First-principles data

Compound & Space group & Method & ΔE_f [eV/atom] \\
\hline
Br5 Cl2 Cs3 Tl2 & I4/mmm & r2SCAN+rVV10 & -1.5 \\
Sn4Te3Se & P2/c & r2SCAN+rVV10 & -0.3 \\
BaAg2BSe4 & I-42m & r²SCAN & -0.7 \\
I12 Rh1 Tb7 & R-3 & r2SCAN+rVV10 & -1.5 \\
Cs2 O9 V4 & P42/m & r2SCAN+U & -2.5 \\
Mg5 Pt2 & Ibam & r²SCAN & -0.7 \\
PbBiInO6 & P42nm & r²SCAN & -1.2 \\
Ba4GeI3 & P2/c & r2SCAN+rVV10 & -1.5 \\
K3Ca(PO4)2 & C2/m & r²SCAN & -2.5 \\
Ca2 Pt9 Y1 & R-3m & r²SCAN & -0.9 \\
Fe1 Ti6 Zn2 & P-62m & r²SCAN & -0.1 \\
Mg2 Po1 S1 & I-42d & r2SCAN+rVV10 & -1.1 \\
Hf1 In3 Pt12 & P4/mmm & r²SCAN & -0.6 \\
Ga3 Mn1 Pt12 & P4/mmm & r²SCAN & -0.5 \\
Cu1 Ga1 La1 O5 Sr1 & Cm & r2SCAN+U & -2.6 \\
Co2 H6 Hf1 Zr1 & Amm2 & r²SCAN & -0.4 \\
Ga7 Mg3 Rh2 & C2/c & r²SCAN & -0.4 \\
Y2MnIr4Ge3 & P-4m2 & r²SCAN & -0.8 \\
Fe3 Hf1 Si2 & C2/m & r²SCAN & -0.4 \\
Ag1 Au5 Zn6 & Immm & r²SCAN & -0.2 \\
BiGaO3 & P21/c & r²SCAN & -1.6 \\
C9H12N2O4 & P21 & r2SCAN+rVV10 & -0.2 \\
Sr2IrSi3 & Fmmm & r²SCAN & -0.6 \\
Sr2CuO2F2 & I4/mmm & r²SCAN & -2.9 \\